Simulation summary

| formula | space group | system | functional | result |
|---|---|---|---|---|
| Fe₂IrNb | P4/mmm, no. 123 | 193Ir Mössbauer parameters | r²SCAN | nuclear quadrupole splitting of Ir 0.75 mm/s; Ir-site Vzz 4.86 ×10²¹ V/m²; EFG asymmetry parameter η at the Ir site 0.00 |
| AgAu₂Y₃ | P4/mmm, no. 123 | 197Au Mössbauer parameters | r²SCAN | nuclear quadrupole splitting of Au -0.20 mm/s; Au-site Vzz -1.87 ×10²¹ V/m²; EFG asymmetry parameter η at the Au site 0.00 |
| Au₄Ge₂La | P4₂/mnm, no. 136 | 197Au Mössbauer parameters | r²SCAN | nuclear quadrupole splitting of Au 0.44 mm/s; Au-site Vzz 3.65 ×10²¹ V/m²; EFG asymmetry parameter η at the Au site 0.95 |
| B₂Ir₃Na | P6/mmm, no. 191 | 193Ir Mössbauer parameters | r²SCAN | nuclear quadrupole splitting of Ir 2.53 mm/s; Ir-site Vzz 16.3 ×10²¹ V/m²; EFG asymmetry parameter η at the Ir site 0.25 |
| BrCl₃Ir | Cc, no. 9 | 193Ir Mössbauer parameters | r²SCAN+rVV10 | nuclear quadrupole splitting of Ir -2.10 mm/s; Ir-site Vzz -13.4 ×10²¹ V/m²; EFG asymmetry parameter η at the Ir site 0.31 |
| AuNbNi | C2/m, no. 12 | 197Au Mössbauer parameters | r²SCAN | nuclear quadrupole splitting of Au 0.40 mm/s; Au-site Vzz 3.55 ×10²¹ V/m²; EFG asymmetry parameter η at the Au site 0.63 |
| Fe₂IrNi₂ | C2/m, no. 12 | 193Ir Mössbauer parameters | r²SCAN | nuclear quadrupole splitting of Ir -0.83 mm/s; Ir-site Vzz -5.13 ×10²¹ V/m²; EFG asymmetry parameter η at the Ir site 0.54 |
| Al₂CaIrPt | P4/nmm, no. 129 | 193Ir Mössbauer parameters | r²SCAN | nuclear quadrupole splitting of Ir 4.74 mm/s; Ir-site Vzz 30.8 ×10²¹ V/m²; EFG asymmetry parameter η at the Ir site 0.00 |
| Ag₂AlAuY₄ | R3̄m, no. 166 | 197Au Mössbauer parameters | r²SCAN | nuclear quadrupole splitting of Au 0.50 mm/s; Au-site Vzz 4.73 ×10²¹ V/m²; EFG asymmetry parameter η at the Au site 0.00 |
| RuIr | Pmma | 193Ir Mössbauer spectrum | r²SCAN | nuclear quadrupole splitting of Ir 0.09 mm/s; Ir-site Vzz 0.54 ×10²¹ V/m²; EFG asymmetry parameter η at the Ir site 0.38 |
| CoIrScSi₂ | I4̄m2, no. 119 | 193Ir Mössbauer parameters | r²SCAN | nuclear quadrupole splitting of Ir 0.54 mm/s; Ir-site Vzz 3.53 ×10²¹ V/m²; EFG asymmetry parameter η at the Ir site 0.00 |
| Cu₂IrZr | I4/mmm, no. 139 | 193Ir Mössbauer parameters | r²SCAN | nuclear quadrupole splitting of Ir -4.72 mm/s; Ir-site Vzz -30.6 ×10²¹ V/m²; EFG asymmetry parameter η at the Ir site 0.00 |
| AlIr₂Y₂Zn | Ibam, no. 72 | 193Ir Mössbauer parameters | r²SCAN | nuclear quadrupole splitting of Ir -1.56 mm/s; Ir-site Vzz -10.0 ×10²¹ V/m²; EFG asymmetry parameter η at the Ir site 0.23 |
| Ir₂O₁₂Sr₇Yb | R32, no. 155 | 193Ir Mössbauer parameters | r²SCAN | nuclear quadrupole splitting of Ir -0.34 mm/s; Ir-site Vzz -2.19 ×10²¹ V/m²; EFG asymmetry parameter η at the Ir site 0.00 |
| Sr2IrSn2 | C2/m | 193Ir Mössbauer spectrum | r²SCAN | nuclear quadrupole splitting of Ir 2.62 mm/s; Ir-site Vzz 16.9 ×10²¹ V/m²; EFG asymmetry parameter η at the Ir site 0.10 |
| AuCrO₂ | R3̄m, no. 166 | 197Au Mössbauer parameters | r²SCAN | nuclear quadrupole splitting of Au -2.02 mm/s; Au-site Vzz -19.0 ×10²¹ V/m²; EFG asymmetry parameter η at the Au site 0.00 |
| BIrY | P6̄m2, no. 187 | 193Ir Mössbauer parameters | r²SCAN | nuclear quadrupole splitting of Ir -1.20 mm/s; Ir-site Vzz -7.79 ×10²¹ V/m²; EFG asymmetry parameter η at the Ir site 0.00 |
| Au₂Ba₃Bi₄ | C2/m, no. 12 | 197Au Mössbauer parameters | r²SCAN+rVV10 | nuclear quadrupole splitting of Au 2.81 mm/s; Au-site Vzz 25.2 ×10²¹ V/m²; EFG asymmetry parameter η at the Au site 0.58 |
| AuIn₃Y₃ | C2/m, no. 12 | 197Au Mössbauer parameters | r²SCAN | nuclear quadrupole splitting of Au 1.67 mm/s; Au-site Vzz 15.5 ×10²¹ V/m²; EFG asymmetry parameter η at the Au site 0.35 |
| Al₃AuMg₃Si₂ | P6̄2m, no. 189 | 197Au Mössbauer parameters | r²SCAN | nuclear quadrupole splitting of Au -0.25 mm/s; Au-site Vzz -2.32 ×10²¹ V/m²; EFG asymmetry parameter η at the Au site 0.00 |
| Ag₃Au₂Zn₈ | R3̄m, no. 166 | 197Au Mössbauer parameters | r²SCAN | nuclear quadrupole splitting of Au -0.98 mm/s; Au-site Vzz -9.29 ×10²¹ V/m²; EFG asymmetry parameter η at the Au site 0.00 |
| GaIrPtSc | Pmmm, no. 47 | 193Ir Mössbauer parameters | r²SCAN | nuclear quadrupole splitting of Ir 2.06 mm/s; Ir-site Vzz 13.1 ×10²¹ V/m²; EFG asymmetry parameter η at the Ir site 0.37 |
| IrCuIn4 | I4/mcm | 193Ir Mössbauer spectrum | r²SCAN | nuclear quadrupole splitting of Ir 0.25 mm/s |
| IrMnPtRh | Pmmm, no. 47 | 193Ir Mössbauer parameters | r²SCAN | nuclear quadrupole splitting of Ir -0.94 mm/s; Ir-site Vzz -5.47 ×10²¹ V/m²; EFG asymmetry parameter η at the Ir site 0.85 |
| Ir₃Th₇ | P6₃mc, no. 186 | 193Ir Mössbauer parameters | r²SCAN | nuclear quadrupole splitting of Ir 3.89 mm/s; Ir-site Vzz 24.1 ×10²¹ V/m²; EFG asymmetry parameter η at the Ir site 0.55 |
| Au₂Cu₈Ni | C2/m, no. 12 | 197Au Mössbauer parameters | r²SCAN | nuclear quadrupole splitting of Au -0.21 mm/s; Au-site Vzz -1.96 ×10²¹ V/m²; EFG asymmetry parameter η at the Au site 0.31 |
| AgAuY | I4mm, no. 107 | 197Au Mössbauer parameters | r²SCAN | nuclear quadrupole splitting of Au -1.43 mm/s; Au-site Vzz -13.5 ×10²¹ V/m²; EFG asymmetry parameter η at the Au site 0.00 |
| Au₂CaSi | Cmcm, no. 63 | 197Au Mössbauer parameters | r²SCAN | nuclear quadrupole splitting of Au -1.82 mm/s; Au-site Vzz -17.2 ×10²¹ V/m²; EFG asymmetry parameter η at the Au site 0.09 |
| AgAu₄ | I4/m, no. 87 | 197Au Mössbauer parameters | r²SCAN | nuclear quadrupole splitting of Au -0.20 mm/s; Au-site Vzz -1.66 ×10²¹ V/m²; EFG asymmetry parameter η at the Au site 0.97 |
| Sr2CeIrO6 | P21/c | 193Ir Mössbauer spectrum | r²SCAN | nuclear quadrupole splitting of Ir -3.84 mm/s; Ir-site Vzz -24.9 ×10²¹ V/m²; EFG asymmetry parameter η at the Ir site 0.09 |
| Br₄Cs₂I₂Ir | I4/mmm, no. 139 | 193Ir Mössbauer parameters | r²SCAN+rVV10 | nuclear quadrupole splitting of Ir 2.14 mm/s; Ir-site Vzz 13.9 ×10²¹ V/m²; EFG asymmetry parameter η at the Ir site 0.00 |
| CaIrLaO₆ | P3̄1c, no. 163 | 193Ir Mössbauer parameters | r²SCAN | nuclear quadrupole splitting of Ir 1.66 mm/s; Ir-site Vzz 10.7 ×10²¹ V/m²; EFG asymmetry parameter η at the Ir site 0.00 |